Simulation summary

Compound  Space group  Case  Method  Remark  Result
silica  No. 122  uniaxial [110] strain of +2%  r2SCAN+D3(BJ)  -  E_strain 0.912 meV per atom; uniaxial stress (+ tensile, − compressive) 1.009 GPa
silicon monotelluride  No. 36  -1% (010) biaxial strain  r2SCAN+D3(BJ)  -  E_strain 1.845 meV per atom; half-trace of the in-plane stress tensor (compression negative) -1.041 GPa
Au3Cu5  No. 65  under biaxial strain of +2.4% in the (001) plane, other dimensions fixed  EAM (force field)  -  E_strain 19.67 meV per atom; half-trace of the in-plane stress tensor (compression negative) 9.032 GPa
hcp ruthenium  -  uniaxial [0001] strain of +1.5%  HSE06 hybrid DFT  doubtful  E_strain 6.279 meV per atom
Ba3SrNb2O9  P-3m1  +1% uniaxial strain along [11-20]  DFT (PBEsol)  -  E_strain 0.715 meV per atom; uniaxial stress (+ tensile, − compressive) 1.476 GPa
ceria (CeO2)  -  -1% (001) biaxial strain  r2SCAN meta-GGA  -  E_strain 3.947 meV per atom; half-trace of the in-plane stress tensor (compression negative) -4.165 GPa
SnSi3  No. 156  +0.75% (0001) biaxial strain  r2SCAN meta-GGA  -  E_strain 1.551 meV per atom; half-trace of the in-plane stress tensor (compression negative) 1.372 GPa
IrSnTe  No. 14  under biaxial strain of -4.5% in the (001) plane, other dimensions fixed  DFT (PBEsol)  doubtful: two programs disagree under PBEsol  E_strain 98.12 meV per atom
fluorite-type CoSi2  Fm-3m  -3% uniaxial strain along [111], other dimensions held  GFN1-xTB (tight binding)  -  E_strain 10.33 meV per atom; uniaxial stress (+ tensile, − compressive) -8.474 GPa
NaBi2TaO6  R3  +1.5% biaxial strain in the (10-10) plane  r2SCAN meta-GGA  -  E_strain 1.395 meV per atom; half-trace of the in-plane stress tensor (compression negative) 1.015 GPa
Rb2PdS2  No. 71  under uniaxial strain of +1% in the [100] direction, other dimensions fixed  r2SCAN meta-GGA  -  E_strain 0.847 meV per atom; uniaxial stress (+ tensile, − compressive) 1.017 GPa
fluorite-type AuIn2  -  under biaxial strain of +1% in the (110) plane, other dimensions fixed  MACE-MPA-0 (machine-learned potential)  -  E_strain 1.728 meV per atom; half-trace of the in-plane stress tensor (compression negative) 1.079 GPa
SnSi7  No. 146  +4.5% (0001) biaxial strain  DFT (PBEsol)  -  E_strain 33.24 meV per atom; half-trace of the in-plane stress tensor (compression negative) 5.682 GPa
GeSi2  No. 141  under uniaxial strain of +2% in the [100] direction, other dimensions fixed  Tersoff (force field)  -  E_strain 4.410 meV per atom; uniaxial stress (+ tensile, − compressive) 3.354 GPa
PdTe2  P-3m1  +2% uniaxial strain along [11-20]  SevenNet-l3i5 (machine-learned potential)  -  E_strain 1.376 meV per atom; uniaxial stress (+ tensile, − compressive) 0.900 GPa
PbSnSSe  R3m  +1.6% uniaxial strain along [1-100]  DFT-LDA  -  E_strain 1.249 meV per atom; uniaxial stress (+ tensile, − compressive) 1.015 GPa